Calculated properties

When PtS (P42/mmc) (temperature: 300) is calculated with Boltzmann equation in r²SCAN, the Tr(κL)/3 (r2SCAN, T = 300 K) is 74.9 W/(m·K), the lattice contribution to the thermal conductivity along the least conducting axis at 300 K, calculated by solving the BTE with the r²SCAN functional is 73.17 W/(m·K), the lattice thermal conductivity anisotropy ratio κ_max/κ_min at 300 K (BTE, r2SCAN) is 1.04, the mean relative phonon linewidth at 300 K (BTE, r2SCAN) is 0.21 % and the relative coherence contribution to the lattice thermal conductivity at 300 K (BTE, r2SCAN) is 0.09 %.

We ran r²SCAN with the gap of HSE06, with independent particles on AgZnGeTe3 (P21/c) and found that its maximum principal index of refraction at λ = 1550 nm is 3.19.

When Pb2Bi2O7 (Ima2) is calculated with r2SCAN meta-GGA, the ΔHf is -1.07 eV per atom.

We ran r2SCAN meta-GGA on the (10-13) surface plane of Ca3Mg6Ge2Si3 (P63/m) (remark: perhaps lowered by a distortion) and found that its surface energy is 0.98 J m⁻².

When AuS3O9F3 (P21/c) is calculated with G0W0 from r²SCAN, the theoretical Eg,dir − Eg (G0W0, no excitonic effects) is 0.00 eV.

We ran Boltzmann transport with scattering in proportion to the density of states (r²SCAN's bands fitted to HSE06's, with spin-orbit coupling) on Y2Al2C3 (R-3m) (temperature: 600, bands: hse06) and found that its Seebeck coefficient S at 600 K and zero doping for a scattering rate proportional to the density of states is -256 uV/K.

When ScBeAsS (P3m1) is calculated with r²SCAN+rVV10, the magnetic moment per atom is 0.00 μB per atom.

We ran r2SCAN meta-GGA on BaAu2O2 (I41/amd) and found that its ΔHf is -1.27 eV per atom.

When LiMg4Pd4GeSb3 (Pmm2) is calculated with r²SCAN+rVV10, the ΔHf is -0.56 eV per atom.

We ran r²SCAN+D4 on NbOI2 (C2) and found that its mean atomic volume is 27.7 Å³ per atom.

We ran r2SCAN meta-GGA on AgPtAl2O4 (P2/m) and found that its avg. imaginary dielectric constant from band-to-band transitions (800–2500 nm) is 10.3, its volume-normalized absorption cross-section of a small spherical particle in water, averaged over λ = 700–1350 nm is 6.4 μm² per μm³ and its volume-normalized absorption cross-section of a small spherical particle in water, averaged over λ = 400–700 nm is 15.7 μm² per μm³.

When TiVC (I-42d) is calculated with r2SCAN meta-GGA, the mean atomic volume is 12.0 Å³ per atom.